C4H14CdCl2N2O5S (space group P21) by r2SCAN+rVV10 → energy offset between the first and second valence bands 0.02 eV
RbCuHfSe2S (space group Cmcm) by r2SCAN meta-GGA → energy offset between the first and second valence bands 0.30 eV
RbNaMo3O10 (space group Pnma) by r2SCAN meta-GGA → energy offset between the first and second valence bands 0.00 eV
Li2BeGeSe4 (space group I-4) by r2SCAN meta-GGA → energy offset between the first and second valence bands 0.18 eV
Ca(OH)I (space group C2/m) by r2SCAN+rVV10 → energy offset between the first and second valence bands 0.25 eV
CoIn(BO3)2 (space group R-3) by r2SCAN+U → energy offset between the first and second valence bands 0.10 eV
KAgBeBr4 (space group P21/m) by r2SCAN+rVV10 → energy offset between the first and second valence bands 0.00 eV
CsCuSe4 (space group P212121) by r2SCAN+rVV10 → energy offset between the first and second valence bands 0.00 eV
ordered RbCd0.5Zn0.5P (space group P-6m2) by r2SCAN+rVV10 → energy offset between the first and second valence bands 0.00 eV
Tl2PaTaO6 (space group Fm-3m) by r2SCAN meta-GGA → energy offset between the first and second valence bands 0.84 eV
KLiMoO4 (space group Cc) by r2SCAN meta-GGA → energy offset between the first and second valence bands 0.01 eV
Ba5In2Sb6 (space group Pbam) by r2SCAN+rVV10 → energy offset between the first and second valence bands 0.00 eV
gamma-PbGe4O9 by r2SCAN meta-GGA → energy offset between the first and second valence bands 0.12 eV
Ba2Sr3CaTe6 (space group C2/m) by r2SCAN+rVV10 → energy offset between the first and second valence bands 0.00 eV
Bi2InRhO6 (space group P21/c) by r2SCAN meta-GGA → energy offset between the first and second valence bands 0.00 eV
K2PtTe3O12 (space group R-3m) by r2SCAN meta-GGA → energy offset between the first and second valence bands 0.00 eV
RbPt2Te3 (space group R-3m) by r2SCAN+rVV10 → energy offset between the first and second valence bands 0.31 eV
RbInSnBr6 (space group P312) by r2SCAN+rVV10 → energy offset between the first and second valence bands 1.12 eV
KAgF4 (space group I4/mcm) by r2SCAN meta-GGA → energy offset between the first and second valence bands 0.02 eV
Ca3TeSe2 (space group Immm) by r2SCAN+rVV10 → energy offset between the first and second valence bands 0.13 eV
Li4Y3BiSe8 (space group R-3m) by r2SCAN meta-GGA → energy offset between the first and second valence bands 0.16 eV
LiTlIn2I4 (space group P2/m) by r2SCAN+rVV10 → energy offset between the first and second valence bands 1.84 eV
K3ReTeO8 (space group R3m) by r2SCAN meta-GGA → energy offset between the first and second valence bands 0.09 eV
FrLa(SeO4)2 (space group P-3) by r2SCAN meta-GGA → energy offset between the first and second valence bands 0.00 eV
HoYGeI2 (space group P3m1) by r2SCAN+rVV10 → energy offset between the first and second valence bands 0.00 eV
LaAsOSe2 (space group P4/nmm) by r2SCAN+rVV10 → energy offset between the first and second valence bands 0.00 eV
Ba3Bi2(PO4)4 (space group C2/c) by r2SCAN meta-GGA → energy offset between the first and second valence bands 0.00 eV
LiZnBO3 (space group P-1) by r2SCAN meta-GGA → energy offset between the first and second valence bands 0.09 eV
K3LiSiO4 (space group P21/c) by r2SCAN meta-GGA → energy offset between the first and second valence bands 0.00 eV
C20H22Ag2F12O4S4 (space group P-1) by r2SCAN+rVV10 → energy offset between the first and second valence bands 0.00 eV
C20H12Cl4N2 (space group P21/c) by r2SCAN+rVV10 → energy offset between the first and second valence bands 0.00 eV
CsLiSe (space group P4/nmm) by r2SCAN+rVV10 → energy offset between the first and second valence bands 0.00 eV